First-principles data

Calculations on PbSrF4 [R-3m] with PBEsol (remark: doubtful) yield a volume of 16.5 Å³/atom. Calculations on Mo3Fe3Ga2 [R-3m] with PBEsol yield a volume of 13.0 Å³/atom. With PBEsol, we obtain for ScCu2GaO4 [P-3m1] (at 12 GPa) (remark: doubtful) a hole mass (harmonic mean over directions) of 0.887 m_e. With PBEsol, we obtain for La2RuAlO6 [P4/mmm] a density of 7.319 g/cm³, a mean distance to the nearest neighbour of 2.045 Å, a lattice constant a of 5.473 Å, a lattice constant c of 3.801 Å and a mean distance from the Ru site to its 6 nearest neighbours of 1.971 Å.